Computed values

cubic Sc$_2$O$_3$, interstitial chlorine; r2SCAN, against HSE06's band edges; donor energy level below the bottom of the conduction band: 3.88 eV; ionisation energy of the defect's deepest level with respect to the closer band edge: 1.81 eV; defect acceptor level above the valence band edge: 1.81 eV
ZnMoO$_2$F$_4$ (Pmn2$_1$, #31); r2SCAN+rVV10; formation energy from the elements: -2.38 eV atom⁻¹
Sc-Ru-Ga compound Sc$_2$RuGa (Fm-3m, #225); r2SCAN; compression modulus: 122 GPa
TiO2(B) (C2/m); r2SCAN+rVV10; shear modulus: 67 GPa; E-modulus: 182 GPa [observed: TiO2 (phase not stated): shear modulus = 112 GPa; TiO2 (tetragonal): Young's modulus = 287 GPa (polycrystal, 293 K)]
double perovskite Sr$_2$InSbO$_6$, (100) surface; r2SCAN; surface energy γ: 1.39 J/m2
Mg$_{10}$(CN$_2$)$_9$Br$_2$ (P-3m1, #164); r2SCAN+rVV10; formation energy from the elements: -0.83 eV atom⁻¹
PaCo5 (F-43m); r2SCAN; largest local moment: 1.86 Bohr magnetons; saturation magnetization: 0.91 T; Fermi-level spin polarization magnitude: 84 %
strontium gallium oxide (SrGa$_2$O$_4$) (P2$_1$, #4); HSE06; calculated band gap: 4.81 eV [observed: SrGa2O4 (phase not stated): optical gap = 4.7 eV (optical absorption)]